DFT results

With transition-state theory on optB88-vdW//r2SCAN+rVV10, we obtain for the reaction [Cl]* + Ru(EtCp)2 → EtCp* + [Cl]Ru(EtCp) (Ru(EtCp)2 = bis(ethylcyclopentadienyl)ruthenium) at a full inhibitor layer of trichloro(propyl)silane (bound by Si(nPr)Cl3 → SiC3H7Cl2* + Cl*; 2.0 per nm²) on bare Cu(111) slab (surface cell area 1.48 nm², p = 10 Pa) (remark: not checked against measurements; a lower path may exist; no saddle was found; the products lie above the transition state; with estimated vibrations) a log₁₀ of the net reaction rate per surface site (s⁻¹) at 150 °C, side reactions ignored of -26.4, a log₁₀ of the net reaction rate per surface site (s⁻¹) at 250 °C, side reactions ignored of -20.8 and a log₁₀ of the net reaction rate per surface site (s⁻¹) at 350 °C, side reactions ignored of -17.1.
Calculations on RuH2(PF3)4 adsorbed on Ru(0001) with detailed balance with unit sticking on r2SCAN+rVV10//rev-vdW-DF2 (remark: the same calculation in rev-vdW-DF2 missed its lab check on binding energies; an adsorbed state has a lower form, perhaps behind a barrier; some starts fell apart, so it may be short-lived) yield a log10(k$_{des}$/s⁻¹) at 200 °C of 7.3, a log10(k$_{des}$/s⁻¹) at 300 °C of 9.1 and a log10(k$_{des}$/s⁻¹) at 400 °C of 10.4.
With r²SCAN, we obtain for a free-standing 0.42 nm diameter [111] nanowire of CoSi in P2$_{1}$3 (Co$_{5}$Si$_{5}$ per period, 10 atoms in total) (remark: partly reconstructed from the ideal cut; a lower magnetic state may have been missed; magnetic here, unlike the bulk, perhaps spuriously) a Fermi-level DOS per atom of 0.400 states/(eV atom).
Calculations on C11b Si$_{2}$W (r2SCAN-relaxed structure) with r²SCAN yield a product of bulk resistivity and electron mean free path for current along a, with constant mean free path of 55.2 ×10⁻¹⁶ Ω m², a ρλ along the c axis at constant λ of 45.2 ×10⁻¹⁶ Ω m² and a ρ·λ (constant-MFP model, with ρ taken as 3/Tr σ) of 51.4 ×10⁻¹⁶ Ω m².
Calculations on the (21-32) twin boundary in WC-type WC with RPBE (remark: not checked against measurements) yield a grain boundary energy of 3.371 J m⁻².
With PBE0-D3(BJ)//ωB97X-D3(BJ), we obtain for gas-phase negative ion formation via e⁻ + CCl$_{2}$BrI → CCl$_{2}$I + Br⁻ (remark: not checked against measurements) a minimum energy thermochemically required for the reaction at 0 K of -1.14 eV.
With HSE06 on r2SCAN geometries, we obtain for an In atom (with a share of the trapped electrons; neighbours O at 2.04, 2.19 and 2.22 Å; nearest metal Ga at 2.63 Å; 2.53 Å from the defect) at an O vacancy holding one H (charge -1; as H on metal; the missing O was bonded to 1 In and 3 Ga; nearest metals Ga at 2.0 Å, Ga at 2.2 Å, Ga at 2.5 Å, In at 2.5 Å and In at 2.9 Å) in InGaZnO$_{4}$ in the amorphous state (remark: such values missed their lab check, which had only other elements; a learned potential made the glass; metals trap two of the electrons, and in HSE06 such forms are almost never as stable as charge +1) a C_Q(¹¹⁵In) of -358 MHz and a quadrupole asymmetry parameter η of 0.47.
With RPBE//r2SCAN+rVV10, we obtain for the removal of one surface atom as TiF4(g) on TiO$_{2}$(110) (rutile, initially clean) following 1:2 O-to-F exchange of 3.5 O/nm² (in-plane supercell area: 1.15 nm2) (remark: not checked against measurements; an upper bound; sensitive to the slab's thickness) a minimum removal energy over the sites sampled, any ligands coming from the surface of 1.03 eV.
With scalar-relativistic PBE0, we obtain for an isolated Ga⁰–Ta⁰ atom pair (lowest state found, impact parameter b = 0, vs. E$_{cm}$) (remark: not checked against measurements) a classical turning point at 300 eV of 0.879 Å, a classical turning point at 1000 eV of 0.658 Å and a classical turning point at 3000 eV of 0.4828 Å.
With r2SCAN+rVV10, we obtain for the reaction Zr-O + H2O → Zr-OH + H-O of one molecule with one Zr-O bond in ZrO$_{2}$ in the amorphous state (one typical site with d(Zr–O) = 2.05 Å, CN(attacked Zr) = 7 O, CN(leaving O) = 3 Zr, ∠Zr–O–Zr = 98° and 140° to this bond, evaluated in the reactant complex) (remark: a learned potential made the glass; other bonds change too) an atoms-in-molecules (AIM) charge on the Zr undergoing attack of 2.66 e, a net Bader charge on the departing O of -1.32 e, a net Bader charge on the reacting molecule's O of -1.33 e and a Bader charge of the transferred hydrogen of 0.64 e.
With r2SCAN-D4//ωB97X-D3(BJ), we obtain for the gas-phase ion-pair formation e⁻ + RuF2(CO)4 → RuF(CO)4⁺ + F⁻ + e⁻ (remark: not checked against measurements) a minimum energy thermochemically required for the reaction at 0 K of 8.41 eV.
With r2SCAN+rVV10, we obtain for the etch step (*O)3Si(NH2) + HCl(g) → (*O)3SiCl + NH3(g) (HCl replacing NH2) on SiO$_{2}$(101) surface in the α-cristobalite phase with a silanol number of 4.9 OH/nm² (single silanols) (lateral cell size: 1.63 nm²) (remark: not checked against measurements; a lower adsorbed state, with the proton already passed, may exist) a reactant adsorption energy (negative if bound) of -0.50 eV.